formula; space group; functional; volume [Å³ per atom]
Ag₈CuSb₃; #156; SevenNet-0 (machine-learned potential); 20.7
AgH₄WNS₄; #82; rev-vdW-DF2; 16.5
LaAu₆Si₂; #123; r²SCAN; 18.7
Li9NTe3; Pm-3m; PBE0-1/3; 16.9